h-boron nitride, pair made of interstitial H and antisite N on the B sublattice (H_i–N_B), at the measured lattice, charge 0, spin 1/2, about Cs symmetry, nucleus: N with 2 N at 1.40 Å, part of the defect and with the most spin | DD-PBE0 on HSE06 geometries | isotropic ¹⁴N hyperfine coupling a 42.6 MHz | axial ¹⁴N hyperfine coupling b (A∥ = a + 2b) 40.4 MHz | quadrupole coupling eQVzz/h of ¹⁴N 4.60 MHz | net spin on the atom (in its Voronoi cell) 0.664 electrons
aluminum nitride (AlN), pair made of a Zr-for-Al substitution and a Zr-for-Al substitution (Zr_Al–Zr_Al), charge +1, spin 1/2, about Cs symmetry, nucleus: N with 2 Al at 1.85 to 1.87 Å and 2 Zr at 2.06 to 2.07 Å, 2.06 Å from the atom with the most spin | r2SCAN on HSE06 geometries (remark: in a test radical the isotropic part was over 25% off the all-electron value) | isotropic ¹⁴N hyperfine coupling a 1.20 MHz | axial ¹⁴N hyperfine coupling b (A∥ = a + 2b) 2.54 MHz
gallium nitride (GaN), interstitial Rh (Rh_i), charge +2, spin 1/2, about Cs symmetry, nucleus: N with 4 Ga at 1.95 to 2.02 Å and 1 Rh at 2.41 Å, 2.41 Å from the atom with the most spin | PBEsol on HSE06 geometries | isotropic ¹⁴N hyperfine coupling a 46.8 MHz | axial ¹⁴N hyperfine coupling b (A∥ = a + 2b) 6.76 MHz | quadrupole coupling eQVzz/h of ¹⁴N -0.69 MHz | net spin on the atom (in its Voronoi cell) 0.144 electrons